Within PBEsol on r2SCAN geometries, Li_W in a-W4N (averaged over the different sites) (remark: not checked against measurements; a learned potential made the glass; some hops don't start from their lowest state; only 1 site gave a value; sites were chosen for an easy hop of the host's atom) is found to have an Eb(solute–V_W), neighbouring pair, positive for attraction of 0.54 eV, a hopping barrier to a neighbouring vacant W site of 0.10 eV and a ΔQ relative to W self-diffusion (ΔEm − Eb, vacancy mechanism, Eb > 0 for attraction) of -0.98 eV.
Within PBEsol on r2SCAN geometries, Hf on W's site in amorphous Ta40W35Si25 (mean over sites) (remark: not checked against measurements; a learned potential made the glass; only 1 site gave a value; sites were chosen for an easy hop of the host's atom) is found to have an Eb(solute–V_W), neighbouring pair, positive for attraction of -0.27 eV, a hopping barrier to a neighbouring vacant W site of 1.84 eV and a ΔQ relative to W self-diffusion (ΔEm − Eb, vacancy mechanism, Eb > 0 for attraction) of -0.62 eV.
Within RPBE on r2SCAN geometries, Ag on W's site in amorphous WN (mean over sites) (remark: not checked against measurements; a learned potential made the glass; only 2 sites gave a value; sites were chosen for an easy hop of the host's atom) is found to have an Eb(solute–V_W), neighbouring pair, positive for attraction of 0.08 eV.
Au_W in a-Ni55W45 (averaged over the different sites) was studied in RPBE on r2SCAN geometries (remark: not checked against measurements; a learned potential made the glass; only 1 site gave a value; sites were chosen for an easy hop of the host's atom), where its Eb(solute–V_W), neighbouring pair, positive for attraction equals 0.31 eV and its hopping barrier to a neighbouring vacant W site equals 0.27 eV.
Li_W in a-W2C (averaged over the different sites) was studied in PBEsol on r2SCAN geometries (remark: not checked against measurements; a learned potential made the glass; only 2 sites gave a value; sites were chosen for an easy hop of the host's atom), where its Eb(solute–V_W), neighbouring pair, positive for attraction equals -0.50 eV.
Within r²SCAN, Be on W's site in amorphous W2N (mean over sites) (remark: not checked against measurements; a learned potential made the glass; only 2 sites gave a value; sites were chosen for an easy hop of the host's atom) is found to have an Eb(solute–V_W), neighbouring pair, positive for attraction of 0.12 eV and a ΔQ relative to W self-diffusion (ΔEm − Eb, vacancy mechanism, Eb > 0 for attraction) of -1.09 eV.
Within r²SCAN, La_W in a-WSi2 (averaged over the different sites) (remark: not checked against measurements; a learned potential made the glass; some hops differ from the host atom's; only 2 sites gave a value; sites were chosen for an easy hop of the host's atom) is found to have an Eb(solute–V_W), neighbouring pair, positive for attraction of 2.08 eV.
Zr_W in a-W36Si14N50 (averaged over the different sites) was studied in r²SCAN (remark: not checked against measurements; a learned potential made the glass; only 2 sites gave a value; sites were chosen for an easy hop of the host's atom), where its Eb(solute–V_W), neighbouring pair, positive for attraction equals 0.61 eV and its ΔQ relative to W self-diffusion (ΔEm − Eb, vacancy mechanism, Eb > 0 for attraction) equals -1.06 eV.
Within RPBE on r2SCAN geometries, Zn_W in a-W4N (averaged over the different sites) (remark: not checked against measurements; a learned potential made the glass; only 2 sites gave a value; sites were chosen for an easy hop of the host's atom) is found to have an Eb(solute–V_W), neighbouring pair, positive for attraction of 0.11 eV, a hopping barrier to a neighbouring vacant W site of 0.29 eV and a ΔQ relative to W self-diffusion (ΔEm − Eb, vacancy mechanism, Eb > 0 for attraction) of -0.69 eV.
Ga_W in a-W2C (averaged over the different sites) was studied in RPBE on r2SCAN geometries (remark: not checked against measurements; a learned potential made the glass; only 1 site gave a value; sites were chosen for an easy hop of the host's atom), where its Eb(solute–V_W), neighbouring pair, positive for attraction equals -1.14 eV, its hopping barrier to a neighbouring vacant W site equals 0.68 eV and its ΔQ relative to W self-diffusion (ΔEm − Eb, vacancy mechanism, Eb > 0 for attraction) equals 0.85 eV.
Within RPBE on r2SCAN geometries, Zn_W in a-W64B20N16 (averaged over the different sites) (remark: not checked against measurements; a learned potential made the glass; only 1 site gave a value; sites were chosen for an easy hop of the host's atom) is found to have an Eb(solute–V_W), neighbouring pair, positive for attraction of 0.54 eV, a hopping barrier to a neighbouring vacant W site of 0.17 eV and a ΔQ relative to W self-diffusion (ΔEm − Eb, vacancy mechanism, Eb > 0 for attraction) of -1.15 eV.
Within r²SCAN, Mg on W's site in amorphous WSi2 (mean over sites) (remark: not checked against measurements; a learned potential made the glass; sites were chosen for an easy hop of the host's atom) is found to have an Eb(solute–V_W), neighbouring pair, positive for attraction of 0.50 eV.